Simulation summary

| Crystal | Space group | Method | Result |
|---|---|---|---|
| double perovskite Ba2ZnUO6 | - | DFT-HSE06 | electronic dielectric constant 4.17; refractive index n 2.04; optical anisotropy Δn 0.000; sub-bandgap reflectance 0.117; electronic polarizability volume 18.2 Å³ per formula unit |
| beta-Na2CuP2O7 | - | r2SCAN and HSE06 | electronic dielectric constant 2.44; ε_ion 2.47; refractive index n 1.56; optical anisotropy Δn 0.015; sub-bandgap reflectance 0.048; electronic polarizability volume 11.8 Å³ per formula unit |
| LaSnF7 | P21 | DFT-HSE06 | electronic dielectric constant 2.09; refractive index n 1.44; optical anisotropy Δn 0.009; sub-bandgap reflectance 0.033; electronic polarizability volume 9.60 Å³ per formula unit |
| La3ScS6 | Pnnm | DFT-HSE06 | electronic dielectric constant 6.62; refractive index n 2.57; optical anisotropy Δn 0.033; sub-bandgap reflectance 0.194; electronic polarizability volume 36.9 Å³ per formula unit |
| Pb3GeO5 | P21 | DFT-HSE06 | electronic dielectric constant 4.76; refractive index n 2.18; optical anisotropy Δn 0.100; sub-bandgap reflectance 0.138; electronic polarizability volume 20.6 Å³ per formula unit |
| LiHoSe2 | R-3m | DFT-r2SCAN | electronic dielectric constant 6.06; ε_ion 12.9; refractive index n 2.46; optical anisotropy Δn 0.228; sub-bandgap reflectance 0.178; electronic polarizability volume 13.7 Å³ per formula unit |
| InGaF4 | Cmcm | DFT-HSE06 | electronic dielectric constant 2.89; refractive index n 1.70; optical anisotropy Δn 0.148; sub-bandgap reflectance 0.067; electronic polarizability volume 8.72 Å³ per formula unit |
| RhSeF | C2/m | DFT-HSE06 | electronic dielectric constant 6.83; refractive index n 2.61; optical anisotropy Δn 0.880; sub-bandgap reflectance 0.199; electronic polarizability volume 7.89 Å³ per formula unit |